Simulation summary

formula	system	functional	remark	mean initial-state O 1s core-level shift (CLS) in binding energy vs. the same atoms without the defect [eV]
amorphous gallium zinc oxide with an atomic Ga:Zn ratio of 5:1	15 O atoms (those within 4 Å of the defect) at an O vacancy with one H 2.2 Å away (charge -1; as H on metal; the missing O was bonded to 2 Ga and 1 Zn; the metals nearest to the vacant site are Ga at 1.6 Å, Ga at 1.7 Å, Zn at 2.4 Å, Ga at 3.0 Å and Ga at 3.1 Å)	r²SCAN	not checked against measurements; a learned potential made the glass; metals trap two of the electrons; without the cell's charged background, about 0.2 eV higher per unit of positive charge	-0.04
amorphous indium zinc oxide with an atomic In:Zn ratio of 1:1	12 O atoms (those within 4 Å of the defect) at interstitial H (charge -1; as H on metal; nearest metals In at 1.9 Å, In at 2.0 Å, In at 2.6 Å, In at 3.2 Å and In at 3.5 Å)	r²SCAN	not checked against measurements; a learned potential made the glass; usually not the lowest form at this charge; without the cell's charged background, about 0.2 eV higher per unit of positive charge	-0.18
a-In–Ga–Zn–O with cation ratio In:Ga:Zn = 2:1:2	11 non-hydroxyl O atoms (those within 4 Å of the defect) at interstitial H (charge -1; as a hydroxyl; nearest metals In at 2.6 Å, In at 2.6 Å, Zn at 2.8 Å, In at 2.9 Å and Zn at 3.1 Å)	r²SCAN	not checked against measurements; a learned potential made the glass; it may ionize in a larger cell; metals trap two of the electrons, and in HSE06 such forms are almost never as stable as charge +1; without the cell's charged background, about 0.2 eV higher per unit of positive charge	-0.16
amorphous gallium zinc oxide with an atomic Ga:Zn ratio of 1:2	12 O atoms (those within 4 Å of the defect) at an O vacancy holding one H (charge +1; as H on metal; the missing O was bonded to 1 Ga and 3 Zn; nearest metals Zn at 1.7 Å, Zn at 2.3 Å, Zn at 2.5 Å, Zn at 2.6 Å and Ga at 3.3 Å)	r²SCAN	not checked against measurements; a learned potential made the glass; includes a lasting rearrangement of the glass; without the cell's charged background, about 0.2 eV higher per unit of positive charge	0.25
amorphous In-Zn oxide (In:Zn = 1:5)	19 O atoms (those within 4 Å of the defect) at an O vacancy with one H 4.0 Å away (charge -1; as H on metal; the missing O was bonded to 4 Zn; the metals nearest to the vacant site are In at 1.9 Å, Zn at 2.0 Å, Zn at 2.0 Å, Zn at 2.0 Å and In at 3.2 Å)	r²SCAN	not checked against measurements; a learned potential made the glass; it may ionize in a larger cell; metals trap two of the electrons, and in HSE06 such forms are almost never as stable as charge +1; without the cell's charged background, about 0.2 eV higher per unit of positive charge	-0.06
amorphous In-Ga-Zn oxide (In:Ga:Zn = 1:2:1)	12 O atoms (those within 4 Å of the defect) at an O vacancy (charge +2; the missing O was bonded to 1 In, 2 Ga and 1 Zn; nearest metals In at 2.2 Å, Ga at 2.3 Å, Ga at 2.3 Å, Zn at 2.4 Å and Ga at 3.2 Å)	r²SCAN	not checked against measurements; a learned potential made the glass; includes a lasting rearrangement of the glass; without the cell's charged background, about 0.2 eV higher per unit of positive charge	0.19